Formula & Symmetry & Functional & Result \\
\hline
orthorhombic ZnSnN2 & Pna21 & r²SCAN+rVV10 & volumetric mass density 6.58 g/cc; ΔE vs. competing phases -104 meV per atom; cohesive energy per atom 3.81 eV atom⁻¹ \\
InNaP2Se6 & Fdd2, No. 43 & DFT-r2SCAN & volumetric mass density 3.87 g/cc; ΔE vs. competing phases -8 meV per atom; cohesive energy per atom 3.06 eV atom⁻¹ \\
Ag2BeSnSe4 (silver beryllium tin selenide) & I-4, No. 82 & DFT-r2SCAN & volumetric mass density 5.59 g/cc; ΔE vs. competing phases 1 meV per atom; cohesive energy per atom 3.32 eV atom⁻¹ \\
Sc2MgO (scandium magnesium oxide) & P6_3/mmc, No. 194 & r²SCAN+rVV10 & volumetric mass density 3.13 g/cc; ΔE vs. competing phases 67 meV per atom; cohesive energy per atom 4.87 eV atom⁻¹; DOS at the Fermi level 0.66 per eV per atom \\
AlAg2BSe4 & I-4, No. 82 & DFT-r2SCAN & volumetric mass density 5.41 g/cc; ΔE vs. competing phases 37 meV per atom; cohesive energy per atom 3.63 eV atom⁻¹ \\
Sr2Ni3 intermetallic & Cmce, No. 64 & DFT-r2SCAN & volumetric mass density 5.82 g/cc; ΔE vs. competing phases 92 meV per atom; cohesive energy per atom 3.47 eV atom⁻¹; DOS at the Fermi level 0.51 per eV per atom \\
Y7Rh3 intermetallic & P6_3mc, No. 186 & DFT-r2SCAN & volumetric mass density 5.94 g/cc; ΔE vs. competing phases 6 meV per atom; cohesive energy per atom 5.12 eV atom⁻¹; DOS at the Fermi level 0.62 per eV per atom \\
SrIrIn2 intermetallic & Cmcm, No. 63 & r²SCAN+rVV10 & volumetric mass density 8.89 g/cc; ΔE vs. competing phases -30 meV per atom; cohesive energy per atom 4.22 eV atom⁻¹; DOS at the Fermi level 0.48 per eV per atom \\
Cu2CoO4 (copper cobalt oxide) & C2/m, No. 12 & r²SCAN+U & volumetric mass density 5.90 g/cc; ΔE vs. competing phases 122 meV per atom \\
Ba2AuScO4 (barium gold scandium oxide) & P4/mmm, No. 123 & DFT-r2SCAN & volumetric mass density 6.79 g/cc; ΔE vs. competing phases -41 meV per atom; cohesive energy per atom 5.61 eV atom⁻¹ \\
NaSi (sodium silicide) & C2/c, No. 15 & DFT-r2SCAN & volumetric mass density 1.79 g/cc; ΔE vs. competing phases -62 meV per atom; cohesive energy per atom 2.94 eV atom⁻¹ \\
Mg3Au2In & Pmc21 & DFT-r2SCAN & volumetric mass density 8.22 g/cc; ΔE vs. competing phases 32 meV per atom; cohesive energy per atom 2.85 eV atom⁻¹; DOS at the Fermi level 0.27 per eV per atom \\